Computed values

C14H4O12 (P-1) / r2SCAN+D3(BJ)-ATM / hole conductivity effective mass (directional harmonic mean) 1.789 mₑ
CaO (Pm-3m), at 4 GPa / rSCAN / hole conductivity effective mass (directional harmonic mean) 0.731 mₑ
Sr2Ag2Bi2Se3S3 (Pm) / r2SCAN (remark: doubtful) / hole conductivity effective mass (directional harmonic mean) 1.289 mₑ
CaSF (C2/m) / HSEsol+SOC (remark: doubtful) / hole conductivity effective mass (directional harmonic mean) 3.811 mₑ
Li3LuAs2 (P-3m1) / r2SCAN / hole conductivity effective mass (directional harmonic mean) 0.276 mₑ
Sr4PBiS (I4mm), at 1 GPa / GLLB-SC / hole conductivity effective mass (directional harmonic mean) 0.587 mₑ
Sn2Zn3Te2O3 (P1) / r2SCAN+D3(BJ)-ATM / hole conductivity effective mass (directional harmonic mean) 0.305 mₑ
Mg2LaTaO6 (R-3), +1% uniaxial strain along [11-20] / N12 (remark: doubtful) / hole conductivity effective mass (directional harmonic mean) 3.009 mₑ